Calculated properties

Formula  Space group  Case  Method  Remark  Result
ScVAs2I2  Cm  -  vdW-DF-cx  -  electronic density of states near the Fermi level (within about 0.2 eV) 0.329 states/eV per atom; spin polarization near the Fermi level 75.77 %; largest local magnetic moment (spin contribution) 1.820 Bohr magnetons
HfZrGe2  Cmmm  at 5 GPa  LDA  -  electronic density of states near the Fermi level (within about 0.2 eV) 0.407 states/eV per atom; mean Fermi speed 4.497 10⁵ m/s
HfZrIr6B  P4mm  -  LDA  -  electronic density of states near the Fermi level (within about 0.2 eV) 0.405 states/eV per atom
hexagonal MoP  -  -  PBE  -  electronic density of states near the Fermi level (within about 0.2 eV) 0.383 states/eV per atom; mean Fermi speed 6.297 10⁵ m/s
HfCo2Si  P4/mmm  -  PBEsol  -  electronic density of states near the Fermi level (within about 0.2 eV) 0.706 states/eV per atom
Co2InBi  P21  P = 4 GPa  PW91  doubtful  electronic density of states near the Fermi level (within about 0.2 eV) 0.696 states/eV per atom
TiCu  R-3m  -  revPBE  -  electronic density of states near the Fermi level (within about 0.2 eV) 1.084 states/eV per atom; mean Fermi speed 3.457 10⁵ m/s
V2CP  P63/mmc  at the lattice parameters of Nb2CP  r²SCAN  -  electronic density of states near the Fermi level (within about 0.2 eV) 0.602 states/eV per atom
NbMoSe2Te2  -  nanosheet, +1.5% equibiaxial in-plane strain  LDA  -  electronic density of states near the Fermi level (within about 0.2 eV) 0.488 states/eV per atom
Cu3PS4  Pm  ε_biax = -0.8% in the (001) plane  r²SCAN  -  electronic density of states near the Fermi level (within about 0.2 eV) 0.379 states/eV per atom; E_strain 1.315 meV per atom; half-trace of the in-plane stress tensor (compression negative) -1.352 GPa
MgCu4O5  I-4m2  -  PBE  -  electronic density of states near the Fermi level (within about 0.2 eV) 0.937 states/eV per atom
Rb4Cd2CS2  P4/mmm  -  PBE  -  electronic density of states near the Fermi level (within about 0.2 eV) 0.675 states/eV per atom
TaNbV3Mn  R3m  ε_biax = -1% in the (0001) plane  PBEsol  -  electronic density of states near the Fermi level (within about 0.2 eV) 0.490 states/eV per atom
B2 TiPd  -  -  PBE  -  electronic density of states near the Fermi level (within about 0.2 eV) 1.612 states/eV per atom; mean Fermi speed 3.427 10⁵ m/s
Au5Sb  R32  +1.6% biaxial strain in the (0001) plane, other dimensions held  PBEsol  -  electronic density of states near the Fermi level (within about 0.2 eV) 0.271 states/eV per atom; half-trace of the in-plane stress tensor (compression negative) 3.926 GPa
HfPtSe4  C2/m  ε_biax = -1.6% in the (100) plane  rev-vdW-DF2  -  electronic density of states near the Fermi level (within about 0.2 eV) 0.156 states/eV per atom; E_strain 4.337 meV per atom; half-trace of the in-plane stress tensor (compression negative) -1.787 GPa